Relaxed structures from a DFT study of a Ga vacancy near the interface of pseudomorphic Al0.25Ga0.75N on GaN(0001)

They can include metastable forms and reference structures, such as a clean host or a free molecule. Learned potentials proposed many of the starting structures, and made any amorphous part.

A periodic cell (Al40Ga279N320, charge -1, net moment 2 μB), relaxed in HSE06:
639
Lattice="12.7344 11.0283 0 -12.7344 11.0283 0 0 0 25.7721" pbc="T T T"
N -0.219 1.964 0.627
N -11.144 9.856 0.626
N -9.425 12.939 0.6
N -4.775 4.593 0.715
N -1.59 4.604 0.715
N 1.596 4.605 0.709
N 4.783 4.622 0.718
N -6.363 7.352 0.67
N -3.182 7.357 0.713
N 0.003 7.356 0.67
N 3.185 7.364 0.713
N 6.37 7.362 0.669
N -7.948 10.108 0.709
N -4.766 10.107 0.713
N -1.59 10.109 0.714
N 1.594 10.112 0.714
N 4.773 10.113 0.714
N 7.958 10.111 0.714
N 11.129 10.102 0.713
N -6.341 12.861 0.718
N -3.174 12.865 0.669
N 0.003 12.871 0.714
N 3.183 12.87 0.669
N 6.364 12.87 0.713
N 9.54 12.864 0.671
N -4.778 15.622 0.714
N -1.592 15.619 0.714
N 1.59 15.626 0.715
N 4.779 15.621 0.714
N -3.187 18.38 0.714
N -0.009 18.372 0.671
N 3.191 18.377 0.716
Ga 3.181 3.617 1.327
Ga -3.177 3.671 1.34
Ga -4.778 6.437 1.338
Ga -1.585 6.443 1.34
Ga 1.596 6.435 1.338
Ga 4.781 6.438 1.34
Ga -6.363 9.193 1.338
Ga 0.002 9.185 1.338
Ga 6.365 9.187 1.339
Ga -8.012 11.975 1.327
Ga -4.769 11.951 1.339
Ga -1.594 11.951 1.338
Ga 1.597 11.952 1.338
Ga 4.768 11.952 1.338
Ga 7.955 11.951 1.342
Ga -6.382 14.696 1.341
Ga -3.189 14.695 1.337
Ga 3.183 14.702 1.338
Ga -4.787 17.46 1.337
Ga -1.595 17.456 1.341
Ga 1.588 17.47 1.34
Ga 4.787 17.463 1.34
Ga 0.026 3.715 1.379
Ga -9.504 9.194 1.379
Ga -3.182 9.192 1.351
Ga 3.183 9.192 1.351
Ga 9.539 9.184 1.355
Ga 11.107 11.92 1.375
Ga -0.001 14.706 1.351
Ga 6.37 14.705 1.351
Ga -0.043 20.202 1.375
N -3.186 3.674 3.298
N -0.004 3.682 3.313
N 3.182 3.678 3.295
N -4.778 6.434 3.296
N -1.592 6.436 3.297
N 1.589 6.436 3.297
N 4.777 6.439 3.299
N -9.549 9.185 3.313
N -6.367 9.187 3.297
N -3.183 9.191 3.304
N 0 9.189 3.296
N 3.182 9.193 3.304
N 6.365 9.19 3.297
N 9.546 9.188 3.307
N -7.959 11.946 3.295
N -4.771 11.947 3.299
N -1.593 11.948 3.296
N 1.593 11.949 3.296
N 4.771 11.95 3.296
N 7.955 11.949 3.298
N 11.124 11.943 3.309
N -6.369 14.704 3.3
N -3.185 14.7 3.295
N -0.001 14.704 3.304
N 3.183 14.703 3.296
N 6.366 14.704 3.304
N -4.78 17.462 3.296
N -1.594 17.458 3.298
N 1.588 17.462 3.297
N 4.777 17.46 3.297
N -0.014 20.205 3.309
N -11.167 11.934 3.416
Ga 0.027 1.815 3.918
Ga -4.774 4.597 3.932
Ga -1.59 4.594 3.936
Ga 1.601 4.586 3.932
Ga 4.764 4.587 3.923
Ga 0.001 7.35 3.935
Ga 3.183 7.349 3.931
Ga -6.369 7.356 3.935
Ga -3.184 7.352 3.932
Ga 6.364 7.351 3.935
Ga -11.149 10.145 3.918
Ga -7.963 10.122 3.932
Ga -4.779 10.111 3.931
Ga -1.592 10.11 3.932
Ga 1.59 10.11 3.932
Ga 4.774 10.11 3.932
Ga 7.956 10.11 3.935
Ga 11.142 10.109 3.948
Ga -9.599 12.839 3.884
Ga -6.381 12.862 3.923
Ga -3.187 12.865 3.935
Ga -0.001 12.866 3.932
Ga 3.182 12.867 3.935
Ga 6.364 12.866 3.934
Ga 9.548 12.868 3.943
Ga -4.782 15.62 3.928
Ga -1.597 15.621 3.932
Ga 1.591 15.625 3.932
Ga 4.774 15.625 3.933
Ga -3.187 18.377 3.934
Ga -0.003 18.378 3.942
Ga 3.182 18.383 3.936
N -0.025 1.849 5.909
N -4.778 4.596 5.891
N -1.598 4.6 5.893
N 1.589 4.597 5.894
N 4.775 4.599 5.888
N -6.368 7.351 5.892
N -3.186 7.353 5.89
N -0.002 7.354 5.892
N 3.181 7.354 5.891
N 6.366 7.354 5.892
N -11.147 10.083 5.909
N -7.959 10.107 5.894
N -4.776 10.108 5.891
N -1.592 10.11 5.89
N 1.59 10.11 5.89
N 4.773 10.11 5.89
N 7.955 10.109 5.892
N 11.138 10.107 5.901
N -9.541 12.873 5.894
N -6.365 12.865 5.888
N -3.183 12.865 5.892
N -0.001 12.866 5.89
N 3.181 12.866 5.891
N 6.363 12.866 5.891
N 9.541 12.867 5.897
N -4.776 15.623 5.888
N -1.595 15.62 5.891
N 1.59 15.621 5.89
N 4.774 15.621 5.89
N -3.187 18.379 5.892
N -0.005 18.372 5.897
N 3.184 18.373 5.893
Ga -3.185 3.677 6.526
Ga -0.004 3.674 6.525
Ga 3.183 3.668 6.516
Ga -4.777 6.434 6.524
Ga -1.594 6.434 6.525
Ga 1.591 6.43 6.523
Ga 4.773 6.43 6.521
Ga -9.555 9.189 6.525
Ga -6.371 9.192 6.523
Ga -3.186 9.191 6.524
Ga -0.002 9.19 6.524
Ga 3.182 9.189 6.524
Ga 6.365 9.19 6.525
Ga 9.548 9.189 6.528
Ga -11.146 11.946 6.477
Ga -4.78 11.948 6.521
Ga -1.594 11.947 6.524
Ga 1.589 11.947 6.525
Ga 4.773 11.947 6.525
Ga 7.955 11.947 6.527
Ga -7.967 11.952 6.516
Ga 11.14 11.951 6.53
Ga -6.372 14.702 6.518
Ga -3.188 14.703 6.523
Ga -0.002 14.704 6.524
Ga 3.182 14.705 6.525
Ga 6.366 14.704 6.525
Ga -4.778 17.459 6.523
Ga -1.596 17.458 6.526
Ga 1.591 17.461 6.526
Ga 4.774 17.46 6.525
Ga 0.001 20.216 6.53
N -3.186 3.677 8.484
N -0.003 3.681 8.489
N 3.182 3.679 8.481
N -4.777 6.433 8.482
N -1.594 6.435 8.483
N 1.59 6.436 8.482
N 4.773 6.434 8.481
N -9.549 9.186 8.489
N -6.367 9.189 8.482
N -3.184 9.191 8.484
N -0.001 9.192 8.482
N 3.182 9.191 8.484
N 6.364 9.191 8.482
N 9.546 9.188 8.487
N -11.146 11.946 8.466
N -7.958 11.945 8.481
N -4.776 11.947 8.48
N -1.593 11.947 8.482
N 1.59 11.947 8.482
N 4.773 11.947 8.482
N 7.954 11.947 8.485
N 11.135 11.945 8.49
N -6.369 14.704 8.482
N -3.186 14.704 8.481
N -0.002 14.704 8.484
N 3.182 14.704 8.482
N 6.365 14.704 8.485
N -4.778 17.46 8.481
N -1.595 17.459 8.484
N 1.59 17.459 8.484
N 4.774 17.459 8.483
N -0.007 20.214 8.489
Ga 0.002 1.834 9.105
Ga -4.776 4.596 9.117
Ga -1.594 4.596 9.117
Ga 1.592 4.596 9.114
Ga 4.771 4.594 9.112
Ga -6.369 7.352 9.113
Ga -3.185 7.351 9.116
Ga -0.001 7.352 9.113
Ga 3.182 7.35 9.115
Ga 6.364 7.351 9.113
Ga -11.146 10.114 9.104
Ga -7.959 10.111 9.114
Ga -4.779 10.11 9.115
Ga -1.592 10.11 9.116
Ga 1.589 10.11 9.116
Ga 4.774 10.11 9.117
Ga 7.955 10.109 9.118
Ga 11.14 10.109 9.118
Ga -9.557 12.863 9.099
Ga -6.371 12.864 9.112
Ga -3.186 12.866 9.113
Ga -0.002 12.865 9.117
Ga 3.181 12.866 9.115
Ga 6.365 12.865 9.118
Ga 9.548 12.866 9.116
Ga -4.778 15.622 9.114
Ga -1.596 15.623 9.117
Ga 1.591 15.624 9.117
Ga 4.773 15.624 9.117
Ga -3.187 18.378 9.117
Ga -0.003 18.379 9.116
Ga 3.182 18.379 9.117
N -0.002 1.835 11.07
N -4.776 4.597 11.076
N -1.597 4.598 11.076
N 1.593 4.598 11.074
N 4.772 4.597 11.073
N -3.185 7.35 11.075
N -6.369 7.351 11.07
N -0.002 7.353 11.069
N 3.182 7.351 11.074
N 6.366 7.353 11.069
N -11.147 10.11 11.07
N -7.957 10.11 11.074
N -4.779 10.111 11.074
N -1.591 10.111 11.075
N 1.588 10.111 11.075
N 4.776 10.111 11.075
N 7.954 10.111 11.077
N 11.142 10.11 11.078
N -9.553 12.866 11.063
N -6.368 12.864 11.073
N -3.185 12.866 11.069
N -0.001 12.863 11.075
N 3.182 12.866 11.07
N 6.365 12.864 11.076
N 9.547 12.867 11.072
N -4.774 15.625 11.074
N -1.596 15.624 11.075
N 1.593 15.623 11.076
N 4.771 15.624 11.076
N -3.186 18.377 11.076
N -0.002 18.378 11.072
N 3.182 18.376 11.076
Ga -3.185 3.674 11.711
Ga -0.001 3.675 11.695
Ga 3.182 3.672 11.705
Ga -4.779 6.435 11.711
Ga -1.591 6.435 11.711
Ga 1.588 6.434 11.71
Ga 4.776 6.434 11.709
Ga -9.553 9.191 11.695
Ga -6.369 9.188 11.71
Ga -3.185 9.191 11.699
Ga -0.002 9.188 11.711
Ga 3.182 9.19 11.7
Ga 6.365 9.188 11.711
Ga 9.549 9.19 11.7
Ga -11.142 11.948 11.704
Ga -7.964 11.949 11.705
Ga -4.776 11.949 11.709
Ga -1.596 11.948 11.711
Ga 1.592 11.948 11.712
Ga 4.772 11.948 11.712
Ga 7.959 11.948 11.712
Ga 11.14 11.949 11.708
Ga -6.369 14.704 11.697
Ga -3.186 14.702 11.71
Ga -0.002 14.704 11.7
Ga 3.182 14.702 11.712
Ga 6.366 14.704 11.701
Ga -4.779 17.462 11.71
Ga -1.592 17.462 11.712
Ga 1.588 17.462 11.711
Ga 4.776 17.462 11.711
Ga 0 20.217 11.708
N -0.002 3.677 13.646
N -9.552 9.19 13.646
N -3.184 9.191 13.648
N 3.182 9.191 13.649
N 9.549 9.19 13.65
N -6.368 14.705 13.646
N -0.001 14.704 13.649
N 6.366 14.704 13.65
N -3.186 3.642 13.673
N 3.183 3.642 13.668
N -4.806 6.451 13.672
N -1.563 6.452 13.672
N 1.56 6.452 13.671
N 4.804 6.451 13.671
N -6.368 9.155 13.671
N -0.001 9.157 13.672
N 6.365 9.156 13.673
N -11.114 11.965 13.668
N -7.99 11.965 13.668
N -4.746 11.965 13.671
N -1.623 11.965 13.672
N 1.621 11.965 13.673
N 4.744 11.965 13.674
N 7.987 11.965 13.674
N 11.111 11.965 13.671
N -3.185 14.669 13.672
N 3.182 14.669 13.674
N -4.807 17.479 13.672
N -1.564 17.478 13.673
N 1.56 17.478 13.673
N 4.805 17.478 13.673
N -0.001 20.183 13.671
Ga -0.001 1.84 14.284
Ga -4.778 4.595 14.289
Ga -1.591 4.595 14.286
Ga 1.589 4.594 14.284
Ga 4.776 4.594 14.284
Al -6.368 7.352 14.274
Ga -3.185 7.354 14.288
Al -0.001 7.353 14.273
Ga 3.183 7.354 14.287
Al 6.366 7.352 14.274
Ga -11.142 10.109 14.284
Ga -7.962 10.109 14.284
Ga -4.775 10.109 14.287
Ga -1.595 10.109 14.288
Ga 1.592 10.109 14.289
Ga 4.772 10.108 14.289
Ga 7.959 10.108 14.288
Ga 11.14 10.108 14.286
Al -9.552 12.866 14.269
Ga -6.369 12.868 14.284
Al -3.185 12.866 14.274
Ga -0.001 12.868 14.289
Al 3.182 12.866 14.276
Ga 6.366 12.868 14.289
Al 9.55 12.866 14.273
Ga -4.778 15.622 14.287
Ga -1.592 15.622 14.289
Ga 1.589 15.622 14.289
Ga 4.776 15.623 14.289
Ga -3.185 18.382 14.288
Al -0.001 18.38 14.273
Ga 3.182 18.383 14.286
N -0.001 1.874 16.241
N -4.807 4.578 16.245
N -1.563 4.579 16.242
N 1.56 4.579 16.24
N 4.806 4.579 16.241
N -6.368 7.352 16.168
N -3.185 7.388 16.244
N -0.001 7.354 16.168
N 3.183 7.389 16.243
N 6.367 7.353 16.169
N -11.113 10.092 16.241
N -7.99 10.091 16.241
N -4.745 10.092 16.243
N -1.623 10.093 16.245
N 1.621 10.092 16.245
N 4.744 10.092 16.245
N 7.988 10.092 16.245
N 11.111 10.092 16.243
N -9.552 12.867 16.164
N -6.367 12.902 16.241
N -3.184 12.867 16.169
N -0.001 12.902 16.246
N 3.183 12.867 16.171
N 6.366 12.902 16.246
N 9.549 12.867 16.168
N -4.806 15.606 16.243
N -1.562 15.606 16.245
N 1.561 15.605 16.245
N 4.805 15.606 16.246
N -3.185 18.415 16.244
N -0.001 18.38 16.168
N 3.183 18.415 16.243
Ga -3.185 3.668 16.847
Al -0.001 3.677 16.84
Ga 3.183 3.668 16.843
Ga -4.783 6.438 16.849
Ga -1.585 6.438 16.847
Ga 1.584 6.438 16.845
Ga 4.782 6.438 16.846
Al -9.551 9.19 16.84
Ga -6.367 9.182 16.845
Al -3.184 9.191 16.844
Ga -0.001 9.182 16.849
Al 3.183 9.191 16.845
Ga 6.366 9.182 16.849
Al 9.549 9.19 16.843
Ga -11.136 11.952 16.843
Ga -7.966 11.952 16.843
Ga -4.769 11.952 16.846
Ga -1.6 11.952 16.849
Ga 1.598 11.952 16.85
Ga 4.767 11.952 16.85
Ga 7.965 11.952 16.848
Ga 11.135 11.952 16.845
Al -6.368 14.705 16.841
Ga -3.185 14.696 16.849
Al -0.001 14.705 16.846
Ga 3.183 14.696 16.85
Al 6.366 14.705 16.845
Ga -4.784 17.465 16.849
Ga -1.586 17.465 16.848
Ga 1.584 17.466 16.847
Ga 4.782 17.466 16.848
Ga -0.001 20.21 16.845
N -0.002 3.677 18.73
N -9.551 9.189 18.73
N -3.184 9.191 18.736
N 3.183 9.191 18.736
N 9.548 9.19 18.734
N -6.367 14.705 18.731
N -0.001 14.705 18.738
N 6.367 14.705 18.737
N -3.185 3.639 18.803
N 3.184 3.64 18.797
N -4.808 6.452 18.805
N -1.56 6.454 18.803
N 1.559 6.455 18.8
N 4.807 6.454 18.802
N -6.365 9.152 18.8
N -0.001 9.154 18.805
N 6.366 9.153 18.805
N -11.111 11.966 18.798
N -7.99 11.966 18.797
N -4.742 11.966 18.802
N -1.625 11.967 18.806
N 1.624 11.967 18.806
N 4.742 11.967 18.806
N 7.99 11.966 18.805
N 11.109 11.967 18.801
N -3.185 14.667 18.805
N 3.183 14.668 18.807
N -4.809 17.48 18.805
N -1.561 17.48 18.805
N 1.559 17.48 18.803
N 4.808 17.48 18.804
N -0.001 20.18 18.801
Ga 0 1.847 19.404
Ga -4.782 4.592 19.411
Ga -1.586 4.593 19.407
Ga 1.585 4.593 19.403
Ga 4.783 4.592 19.407
Al -6.367 7.353 19.409
Ga -3.184 7.361 19.411
Al 0 7.353 19.408
Ga 3.183 7.36 19.41
Al 6.366 7.352 19.41
Ga -11.135 10.106 19.404
Ga -7.964 10.106 19.403
Ga -4.769 10.107 19.41
Ga -1.599 10.106 19.411
Ga 1.598 10.106 19.411
Ga 4.768 10.106 19.411
Ga 7.965 10.105 19.411
Ga 11.134 10.105 19.404
Al -9.55 12.868 19.4
Ga -6.367 12.876 19.407
Al -3.185 12.867 19.41
Ga -0.001 12.875 19.412
Al 3.183 12.867 19.411
Ga 6.367 12.875 19.412
Al 9.55 12.867 19.407
Ga -4.784 15.619 19.412
Ga -1.587 15.62 19.412
Ga 1.584 15.62 19.412
Ga 4.782 15.62 19.412
Ga -3.185 18.388 19.411
Al -0.001 18.38 19.407
Ga 3.183 18.388 19.407
N -6.366 7.352 21.297
N 0 7.354 21.297
N 6.367 7.353 21.298
N -9.548 12.868 21.284
N -3.184 12.867 21.298
N 3.183 12.868 21.3
N 9.549 12.868 21.295
N -0.001 18.379 21.295
N -0.001 1.877 21.36
N -4.807 4.577 21.369
N -1.562 4.579 21.362
N 1.558 4.581 21.353
N 4.81 4.579 21.358
N -3.183 7.391 21.368
N 3.184 7.391 21.366
N -11.11 10.09 21.36
N -7.988 10.088 21.353
N -4.743 10.092 21.366
N -1.624 10.092 21.368
N 1.624 10.092 21.368
N 4.743 10.092 21.368
N 7.99 10.091 21.368
N 11.107 10.089 21.359
N -6.365 12.906 21.358
N 0 12.905 21.369
N 6.367 12.904 21.369
N -4.809 15.605 21.368
N -1.56 15.605 21.369
N 1.559 15.606 21.369
N 4.808 15.605 21.369
N -3.185 18.418 21.368
N 3.184 18.415 21.363
Ga -3.182 3.668 21.974
Al 0.002 3.682 21.962
Ga 3.183 3.67 21.965
Ga -4.783 6.439 21.974
Ga -1.583 6.439 21.973
Ga 1.585 6.437 21.973
Ga 4.782 6.435 21.976
Al -9.545 9.19 21.962
Ga -6.368 9.183 21.973
Al -3.184 9.192 21.974
Ga 0 9.182 21.974
Al 3.183 9.19 21.974
Ga 6.366 9.181 21.974
Al 9.55 9.19 21.973
Ga -11.128 11.956 21.959
Ga -7.965 11.951 21.965
Ga -4.771 11.954 21.976
Ga -1.601 11.953 21.974
Ga 1.599 11.952 21.974
Ga 4.768 11.952 21.974
Ga 7.967 11.952 21.973
Ga 11.134 11.95 21.963
Al -6.371 14.703 21.976
Ga -3.186 14.696 21.975
Al -0.001 14.706 21.975
Ga 3.183 14.697 21.974
Al 6.368 14.705 21.975
Ga -4.785 17.465 21.975
Ga -1.585 17.466 21.974
Ga 1.585 17.469 21.974
Ga 4.784 17.468 21.974
Ga -0.003 20.21 21.963
N 0.003 3.683 23.849
N -9.543 9.19 23.849
N -3.179 3.636 23.93
N 3.178 3.648 23.901
N -4.808 6.452 23.93
N -1.556 6.454 23.928
N 1.557 6.457 23.926
N 4.809 6.454 23.927
N -6.364 9.149 23.926
N -3.182 9.191 23.866
N 0.001 9.152 23.929
N 3.184 9.193 23.866
N 6.367 9.152 23.929
N 9.55 9.19 23.867
N -11.103 11.971 23.913
N -7.986 11.957 23.901
N -4.741 11.968 23.927
N -1.625 11.969 23.929
N 1.626 11.969 23.929
N 4.741 11.969 23.93
N 7.995 11.968 23.929
N 11.107 11.963 23.914
N -6.372 14.702 23.866
N -3.185 14.665 23.929
N 0 14.707 23.868
N 3.184 14.668 23.93
N 6.369 14.706 23.867
N -4.811 17.481 23.929
N -1.558 17.483 23.929
N 1.558 17.486 23.931
N 4.811 17.483 23.929
N -0.004 20.181 23.914
Ga 0.019 1.841 24.487
Ga -4.776 4.593 24.534
Ga -1.579 4.591 24.535
Ga 1.595 4.59 24.532
Ga 4.769 4.584 24.546
Al -6.365 7.355 24.543
Ga -3.181 7.358 24.533
Al 0.003 7.352 24.543
Ga 3.185 7.356 24.533
Al 6.364 7.351 24.543
Ga -11.132 10.125 24.486
Ga -7.962 10.115 24.532
Ga -4.771 10.11 24.533
Ga -1.596 10.108 24.533
Ga 1.597 10.108 24.533
Ga 4.771 10.108 24.533
Ga 7.963 10.107 24.533
Ga 11.14 10.108 24.528
Ga -6.381 12.867 24.546
Al -3.187 12.866 24.543
Ga -0.001 12.873 24.533
Al 3.183 12.869 24.542
Ga 6.368 12.873 24.533
Al 9.557 12.865 24.542
Ga -4.788 15.617 24.535
Ga -1.59 15.622 24.533
Ga 1.587 15.626 24.534
Ga 4.781 15.624 24.533
Ga -3.186 18.384 24.533
Al 0 18.387 24.543
Ga 3.186 18.395 24.535
Al -9.535 12.876 24.573
